GW (G0W0 from PBE) predicts that magnesium monosulfide (space group P63mc) (initial space group P63mc) has a theoretical band gap of 4.9 eV.
HSE06 gives SrMg3PbN4 (space group Cm) (+3% uniaxial strain along [001]) a theoretical band gap of 1.4 eV.
HSE06 predicts that Ti4InSnC2 (space group P-6m2) has a theoretical band gap of 0.0 eV.
r2SCAN predicts that Nb3Ru2Mo3 (space group Immm) has a theoretical band gap of 0.0 eV.
r2SCAN predicts that CsSiH (space group P21/m) has a theoretical band gap of 0.6 eV.
r2SCAN predicts that Zr2TaNbGe2 (space group Immm) (-1.2% biaxial strain parallel to (001)) has a theoretical band gap of 0.0 eV.
PBEsol gives InAl3BP5 (space group R3m) a theoretical band gap of 0.2 eV.
r2SCANh predicts that B2Al2P3Sb (space group Cm) has a theoretical band gap of 1.2 eV.
PBEsol gives Sn5Si4C (space group Imm2) a theoretical band gap of 0.0 eV.
HISS gives Al5SiS4 (space group I4/m) a theoretical band gap of 0.0 eV.
r2SCAN gives Co4RhNiAl6 (space group Imm2) (uniaxially strained by +0.5% along [001]) a theoretical band gap of 0.0 eV.
rev-vdW-DF2 predicts that Sc6S2Se2Te5 (space group C2/m) has a theoretical band gap of 0.4 eV.